Computed values

r2SCAN+rVV10 predicts that a gain peak (mostly the scissor of NH2 bonded to two Mo) in the infrared difference spectrum (after less before, reacting groups only, field normal to the surface, 20 cm-1 line width) of the step NH3 → NH2* + H* (NH3 dissociates at a bond to H) on Mo(110), with half a layer of O in threefold hollows (2×1) (1.1 nm² cell) (remark: such values missed their lab check in r2SCAN+rVV10; the product may have lower forms) has a wave number (harmonic) of 1551 cm-1.

rev-vdW-DF2 gives the band of the symmetric N-H stretch of weakly hydrogen-bonded NH2 bonded to Hf and Si (the lower in wavenumber of 2 such; one mode per cell) at the reacting site after the step N-HfCl2(NH2)* + NH3 → N-HfCl(NH2)2* + HCl (earlier: HfCl4 binds at N-H and loses Cl as HCl, then NH3 replaces the grafted group's Cl with NH2, releasing HCl) on β-Si3N4(0001) covered with NH2 (6.0 nm⁻²) and NH (6.0 nm⁻²) (cell area 1.5 nm²) (remark: such values missed their lab check in r2SCAN+rVV10; the product may have lower forms) a wave number (harmonic) of 3274 cm-1.

PBEsol gives the band of the Hf-O stretch of O bonded to Hf and Zn (mixed with the motion of the slab's own bonds; one mode per cell) at the reacting site after the step Hf-O-H* + ZnEt2 → Hf-O-ZnEt* + C2H6 (earlier: HfCl4 binds at O-H and loses Cl as HCl, then H2O replaces the grafted group's Cl with OH, releasing HCl (three times)) on α-cristobalite SiO2(101) surface with 4.9 single silanol groups per nm² (cell area 1.6 nm²) (remark: such values missed their lab check in r2SCAN+rVV10; another conformer than in r2SCAN+rVV10; the product may have lower forms; less sure, as it couples to atoms that were held) a wave number (harmonic) of 655 cm-1.

PBEsol at r2SCAN's lattice gives the C_Si–N_C complex in 4H-carborundum (4H polytype, charge 0, Cs symmetry, local vibrational mode: the 2nd highest of 3, mostly of atoms other than the defect's C and N, in a phonon gap) (remark: its lab check passed, but had no case like this) a wave number within the harmonic approximation of 698 cm-1.